magnesium monoxide (MgO), Cr-on-Mg substitution, charge +1, spin 3/2, about Oh symmetry, nucleus: Cr with 6 O at 2.02 Å, part of the defect and with the most spin / DD-PBE0 on HSE06 geometries (remark: transition-metal guests' couplings missed their lab check; the orbital term is left out, and may be large) / isotropic ⁵³Cr hyperfine coupling a: 31.1 MHz / axial ⁵³Cr hyperfine coupling b (A∥ = a + 2b): 0.00 MHz
indium on the silicon site near the interface of a-SiO2 on a-InGaZnO4, 5.8 Å from interface 2 in a-SiO2, coordinated by 4 O / HSE06 hybrid DFT (remark: one site in one model; involves a charge at which the stack's own anions bond to each other; not converged with the cell's size; this method missed its lab check; includes rebonding) / mass-weighted displacement ΔQ between the charge states (+1/-1): 17.2 amu^½ Å
freestanding (-111)-oriented monoclinic ZrO2 (P21/c) thin film with a thickness of 6 cation layers, 2 H2O per face per 44 Å² cell, with 2 La substituting Zr and 1 O vacancy in the same cell, dopants in the first cation layer / one-shot HSE06 on r2SCAN+rVV10 orbitals and geometries (remark: the same calculation in r2SCAN+rVV10 missed its lab check; includes a lasting rearrangement of the host) / segregation energy from the film's middle (negative if favorable): -1.158 eV per La
(111) surface of copper, initially bare, with 9.1 nitrogen atoms added per square nanometer, recoil ejection of N from the surface, outermost surface N, 3-fold coordinated to Cu, kicked straight out along the normal, lateral cell area 0.66 nm², 0 K / r2SCAN meta-GGA (remark: this method missed its lab check on differences between elements' cohesive energies) / frozen-atom removal energy (to take neutral N far away with every atom frozen): 5.43 eV
bare (10-10) surface of AlN, ordered monolayer of the thiol C2H6S (R-SH → RS* + H*, R = ethyl, H* on a surface anion), grafting density 4.32 molecules/nm², 2 per simulation cell / BEEF-vdW on rev-vdW-DF2 geometries (remark: not checked against measurements) / reaction energy per molecule (from the uncoated surface and the gas, negative if favourable): -2.79 eV
α-cristobalite SiO2(101) with 4.9 NH2 per nm², etch step (*O)3Si(NH2) + HF(g) + H2O(g) → (*O)2SiF(NH2) + *OH + H2O(g) (HF breaking the Si-O back bond, with H2O as the proton's relay), 1.63 nm² supercell / transition-state theory on rev-vdW-DF2//r2SCAN+rVV10 (remark: r2SCAN+rVV10 missed its lab check on barriers; a lower path may exist; the products lie above the transition state; the surface is metastable, as it has a lower form) / log10 of the rate constant of crossing the barrier in s⁻¹ (from the adsorbed state, 25 °C): -11.4 / log10 of the rate constant of crossing the barrier in s⁻¹ (from the adsorbed state, 250 °C): -1.5 / log10 of the rate constant of crossing the barrier in s⁻¹ (from the adsorbed state, 600 °C): 3.7
amorphous In-Zn oxide (In:Zn = 2:1), Zn atom (bonded to 4 O; 3.65 Å from the defect) at an O vacancy holding one H (charge +1; as H on metal; the missing O was bonded to 3 In; nearest metals In at 1.7 Å, In at 2.0 Å, In at 3.3 Å, Zn at 3.5 Å and In at 3.6 Å) / r2SCAN meta-GGA (remark: such values missed their lab check; a learned potential made the glass; includes a lasting rearrangement of the glass) / quadrupole coupling C_Q of ⁶⁷Zn: 21.4 MHz / field-gradient asymmetry η: 0.62
hexagonal lanthanum sesquioxide [P-3m1, No. 164], pair made of an Al-on-La substitution and H in an interstitial position, charge +1, C1 but nearly Cs symmetry, local vibrational mode: the 5th highest of 7, mainly a stretch of O-Al / r2SCAN meta-GGA (remark: its lab check passed, but had no case like this) / isotope shift of the harmonic wavenumber (¹⁸O in place of ¹⁶O at an O 1.80 Å from the defect's Al): -16.3 cm-1
germanium (Ge), substitutional S dopant, 1E20 defects/cc, defect charge +2, free-carrier scattering off / PBEsol (partly with r2SCAN force constants) + T-matrix and Boltzmann transport (remark: the same calculation in r2SCAN missed its lab check on dopants that give free carriers; from a small supercell, whose images affect the defect strongly; the host's gap nearly or wholly closes in this functional; the force constants are rough; sensitive to a small gap between the defect's levels) / mean phonon-defect scattering rate from the mass change alone (0.5 THz): 0.0043 ns⁻¹ / mean phonon-defect scattering rate from the mass change alone (1 THz): 0.074 ns⁻¹ / mean phonon-defect scattering rate from the mass change alone (1.5 THz): 0.54 ns⁻¹ / mean phonon-defect scattering rate from the mass change alone (2 THz): 3.6 ns⁻¹ / mean phonon-defect scattering rate from the mass change alone (3 THz): 16 ns⁻¹ / mean phonon-defect scattering rate from the mass change alone (4 THz): 3.3 ns⁻¹
Pt2Si [I4/mmm], free-standing 0.2 nm thick (112) film, 1 atomic layer, 300 K, current along [11-1] / RPBE on rescaled r2SCAN geometries (remark: not checked against measurements) / ballistic conductance per width: 2.74 G₀/nm / ballistic conductance per cross-sectional area: 1.03 ×10¹⁵ S/m² / ratio to the bulk's ballistic conductance per area: 1.31 / ratio to the bulk's conductivity (at the same constant relaxation time): 1.24
reaction SiCl4* → SiCl3* + Cl* on Si-terminated CoSi2(111) precovered with 6.3 CH2CHCH2 per nm², 1.12 nm² surface supercell / RPBE//rev-vdW-DF2 (remark: the surface itself rearranges; the barrier may be too high, as the path starts above the reactants' lowest state; the layer rearranges into a higher form than its reference, and a lower one may exist; the search may have missed a lower arrangement of the layer; the barrier may be too low, as DFT didn't follow the whole path; the reactant is unbound in this method, so this means little) / activation barrier from the adsorbed reactant: 3.12 eV
alpha-aluminum(III) oxide, Re-on-Al substitution, M_tot = 2 μ_B at q = 0, M_tot = 1 μ_B at q = -1 / HSE06 hybrid DFT / transition level above valence band (0/-1): 6.04 eV / transition level below conduction band (0/-1): 2.07 eV
gallium mononitride (GaN), W in an interstitial position, charge +2, spin 1, about Cs symmetry, nucleus: W with 4 N at 1.96 to 2.54 Å and 1 Ga at 2.38 Å, part of the defect and with the most spin / r2SCAN on HSE06 geometries / net spin on the atom (in its Voronoi cell): 1.427 electrons
alpha-quartz germanium(IV) oxide, Be-on-Ge substitution / HSE06 hybrid DFT (remark: the host's gap may be too narrow) / transition level above valence band (-1/-2): 3.18 eV / transition level below conduction band (-1/-2): 2.40 eV
indium monophosphide (InP), pair made of antisite P on the In sublattice and a Si-on-In substitution, charge +2, spin 1/2, about Cs symmetry, nucleus: In with 4 P at 2.55 to 2.62 Å, 6.15 Å from the atom with the most spin / HSE06 hybrid DFT / net spin on the atom (in its Voronoi cell): 0.018 electrons / net s spin on the atom (in its PAW sphere): 0.004 electrons / net p spin on the atom (in its PAW sphere): 0.014 electrons / net d spin on the atom (in its PAW sphere): 0.001 electrons
dimolybdenum nitride (Mo2N) [I4_1/amd, No. 141], interstitial Os diffusion / r2SCAN meta-GGA / Bader charge of Os (in the lowest state): -0.79 e / magnetic moment of Os (in the lowest state): 0 μB / relaxation volume (in the lowest state): 22.7 Å³ / shortest Os-Mo distance (in the lowest state): 2.32 Å / shortest Os-N distance (in the lowest state): 2.76 Å
InGaZnO4 (amorphous, quench rate = 3 K/ps), O atom (bonded to 1 In and 3 Zn; 3.73 Å from the defect) at interstitial H (charge +1; as a hydroxyl; nearest metals Ga at 2.2 Å, Zn at 2.4 Å, Zn at 2.4 Å, Zn at 2.5 Å and In at 2.7 Å) / r2SCAN meta-GGA (remark: such values missed their lab check; a learned potential made the glass) / quadrupole coupling C_Q of ¹⁷O: 2.43 MHz / field-gradient asymmetry η: 0.55
cubic SrTiO3 [Pm-3m], Ir on Sr's site / r2SCAN with HSE06 band edges (remark: spin-orbit coupling matters here, and is left out; less sure for a partly filled d or f shell; the host's gap is unsure) / transition level above valence band (+1/-1): 2.48 eV / transition level below conduction band (+1/-1): 0.85 eV
gas-phase reaction [ZnHMe]2 → 2 ZnHMe / a collision-limit estimate on PBE0-D3(BJ) (remark: not checked against measurements) / log10 of an upper bound on the high-pressure rate constant in s⁻¹ (200 °C): 11.5 / log10 of an upper bound on the high-pressure rate constant in s⁻¹ (300 °C): 12.4 / log10 of an upper bound on the high-pressure rate constant in s⁻¹ (400 °C): 13.1
polar Pca2₁ HfO2 containing Y on 12.5% of cation sites together with compensating O-site vacancies on 3.12% of O sites, uniform switching with polar-spacer interchange, (001) film, ε_biax = +2%, one quasirandom Hf28Y4O62 cell / r2SCAN+rVV10 / volume per cation site (at the transition state): 34.82 Å³ / computed band gap (at the transition state): 4.40 eV
diffusion of the interstitial O along the coincidence interface of tetragonal WSi2(110) with Ta-terminated WC-type TaN(0001), near-coincidence 4:9 cell, rotated through 0.2°, TaN layer under 3.1% and 2.3% in-plane strain / r2SCAN meta-GGA (remark: this method missed its lab check; an idealized interface) / migration barrier (along [-111]): 2.59 eV / migration barrier (in the plane, perpendicular to [-111]): 2.59 eV / migration barrier in the easiest direction minus the bulk's: 1.64 eV / migration barrier in the easiest direction minus the bulk's, plus the segregation energy: -2.78 eV
amorphous Ga-Zn oxide (Ga:Zn = 1:2), O atom (bonded to 1 Ga and 2 Zn; 3.60 Å from the defect) at interstitial H (charge +1; as a hydroxyl; nearest metals Zn at 2.4 Å, Zn at 2.5 Å, Ga at 2.6 Å, Zn at 2.7 Å and Ga at 3.4 Å) / r2SCAN meta-GGA (remark: such values missed their lab check; a learned potential made the glass; includes a lasting rearrangement of the glass) / quadrupole coupling C_Q of ¹⁷O: 3.87 MHz / field-gradient asymmetry η: 0.35
amorphous Ga-Zn-O with Ga:Zn = 1:5, Zn atom (bonded to 4 O; 3.59 Å from the defect) at an O vacancy (charge 0; the missing O was bonded to 4 Zn; nearest metals Zn at 1.5 Å, Zn at 1.7 Å, Zn at 2.4 Å, Zn at 2.9 Å and Zn at 3.0 Å) / HSE06 on r2SCAN geometries (remark: such values missed their lab check; a learned potential made the glass; includes a lasting rearrangement of the glass) / quadrupole coupling C_Q of ⁶⁷Zn: -13.8 MHz
N dangling bond plus added H (two Si back-bonds) near the Si3N4/GaN polar-face interfaces, N-face (000-1) GaN/a-Si3N4 interface 2, 3.4 Å into the Si3N4 / HISS (remark: one site in one model; the defect moves or rebonds away from this site; its rebonding leaves an atom further out short of a bond; a lower structure may be missing; a form with H as a separate proton is probably lower; not checked against measurements) / binding energy (positive if bound) relative to a free H atom (Fermi level at the VBM of GaN): 2.97 eV